[r²SCAN] SrGeTeO6 (No. 149), calculated at 300 K: median mean free path (MFP) of heat-conducting phonons = 35 nm, κ-weighted median phonon speed = 3.1 km s⁻¹, median heat-carrier lifetime = 12 ps
[r²SCAN] AgIrF7 (No. 62): enthalpy of formation = -1.56 eV atom⁻¹
[HSE06+SOC] Ag2HgSiTeS3 (No. 8): S (undoped, τ ∝ 1/DOS, 600 K) = -912 uV/K, S (undoped, τ ∝ 1/DOS, 900 K) = -608 uV/K
[r2SCAN+rVV10] bismuth sulfide (No. 167): average on-site harmonic force constant for bismuth = 86 N/m, average on-site harmonic force constant for sulfur = 73 N/m
[r²SCAN] Cu2MnAlSe4 (No. 82), calculated at 300 K: frequency at 50% cumulative lattice thermal conductivity = 35 cm⁻¹, frequency at 90% cumulative lattice thermal conductivity = 79 cm⁻¹
[r²SCAN] Hf6CoBi2 (P-62m) (remark: without LO-TO splitting): maximum zone-center phonon frequency (no LO-TO splitting) = 199 cm⁻¹
[HSE06+SOC] RbBS2 (No. 167), electron carriers: max. power factor/τ (T = 300 K) = 13 ×10¹⁰ W/(m K² s), max. power factor/τ (T = 600 K) = 15 ×10¹⁰ W/(m K² s), max. power factor/τ (T = 900 K) = 16 ×10¹⁰ W/(m K² s)
[HSE06+SOC] Y3In3TiS8 (No. 166), holes in the valence band: max. power factor/τ (T = 300 K) = 2.7 ×10¹⁰ W/(m K² s), max. power factor/τ (T = 600 K) = 7.5 ×10¹⁰ W/(m K² s), max. power factor/τ (T = 900 K) = 14 ×10¹⁰ W/(m K² s)
[r2SCAN+rVV10] K2P2S6 (No. 71): energy above the convex hull = 0.0 meV per atom, atomization energy per atom = 3.54 eV atom⁻¹, ρ = 2.19 g/cm3
[r2SCAN+SOC] SrPd (No. 63) (remark: The undoped crystal's own electrons and holes change the coefficient by 10 μV/K or more up to 10²¹ per cm³ at 300 K, up to 10²¹ at 600 K and up to 10²¹ at 900 K, and the second set's often at heavier doping and lower temperature too. Those values, of which some even have their sign reversed, hang on the overlap, and on giving electrons and holes the same relaxation time): ratio of a-axis electrical conductivity to relaxation time at room temperature without doping = 65 ×10¹⁸ per Ω m s, ratio of a-axis electrical conductivity to relaxation time at 600 K without doping = 70 ×10¹⁸ per Ω m s, ratio of a-axis electrical conductivity to relaxation time at 900 K without doping = 77 ×10¹⁸ per Ω m s, b-axis electrical conductivity per relaxation time σ/τ of the undoped material at room temperature = 63 ×10¹⁸ per Ω m s, b-axis electrical conductivity per relaxation time σ/τ of the undoped material at 600 K = 76 ×10¹⁸ per Ω m s, b-axis electrical conductivity per relaxation time σ/τ of the undoped material at 900 K = 92 ×10¹⁸ per Ω m s
[r2SCAN+SOC] CuMg2InSe4 (No. 8), holes in the valence band (remark: The undoped crystal's own electrons and holes change the coefficient by 10 μV/K or more up to 10¹⁸ per cm³ at 300 K, up to 10¹⁹ at 600 K and up to 10²⁰ at 900 K, and the second set's often at heavier doping and lower temperature too. Those values, of which some even have their sign reversed, hang on the gap, and on giving electrons and holes the same relaxation time. r2SCAN usually makes a gap too narrow. HSE06 gives these bands a gap of 1.02 eV): S at carrier concentration 1e+18 cm⁻³ and T = 600 K = -127 uV/K, S at carrier concentration 1e+19 cm⁻³ and T = 600 K = 224 uV/K, S at carrier concentration 1e+20 cm⁻³ and T = 600 K = 272 uV/K, S at carrier concentration 1e+21 cm⁻³ and T = 600 K = 104 uV/K
[r2SCAN+U and HSE06] MnSc2SnO6 (R3): highest electromechanical coupling k² in the thickness-shear mode = 0.3 %, maximum clamped-film piezoelectric constant e31,f = 0.30 C/m2, highest figure of merit for piezoelectric energy harvesting = 0.68 GPa
[r2SCAN+SOC] Ba2TbNbO6 (No. 87), electron carriers: S at carrier concentration 1e+18 cm⁻³ and T = 900 K = -770 uV/K, S at carrier concentration 1e+19 cm⁻³ and T = 900 K = -571 uV/K, S at carrier concentration 1e+20 cm⁻³ and T = 900 K = -373 uV/K, S at carrier concentration 1e+21 cm⁻³ and T = 900 K = -179 uV/K
[HSE06+SOC] Ag2CuPS4 (No. 82), holes in the valence band: S at carrier concentration 1e+18 cm⁻³ and T = 600 K = 764 uV/K, S at carrier concentration 1e+19 cm⁻³ and T = 600 K = 566 uV/K, S at carrier concentration 1e+20 cm⁻³ and T = 600 K = 370 uV/K, S at carrier concentration 1e+21 cm⁻³ and T = 600 K = 191 uV/K
[r²SCAN] TiNbMo (No. 156): relative increase in electrical resistivity with temperature at room temperature = 0.37 % per K, specific electrical resistance at 77 K = 4.1 μΩ·cm, resistivity of a 8 nm nanowire along the most favorable of the three axes at room temperature = 27 μΩ·cm, current-weighted electron mean free path at room temperature = 3.4 nm, Drude scattering time τ at room temperature = 6.3 fs, κe (Wiedemann–Franz, 300 K) = 25 W/(m·K)
[HSE06+SOC] LaYCu2O2Te2 (P4mm): S (undoped, 900 K) = 237 uV/K